DFT results

Fe in an interstitial position (Fe(i)) in monoclinic hafnia (lowest-energy configuration for each charge state) was studied in DD-r²SCAN (remark: not checked against measurements), where its relaxation volume in charge state +3 with the Fermi level at the valence band maximum equals 6.2 Å^3 and its charge-state +3 relaxation volume, Fermi level pinned to the conduction band edge equals 9.9 Å^3.

Within HSE06, Pt in an interstitial position (Pt(i)) in α-aluminum oxide in R-3c, rhombohedral (most stable configuration on the diffusion path) (remark: a rival form or path lies close; not checked against measurements) is found to have a relaxation volume in charge state +2 with the Fermi level at the valence band maximum of 22.7 Å^3 and a charge-state +2 relaxation volume, Fermi level pinned to the conduction band edge of 39.1 Å^3.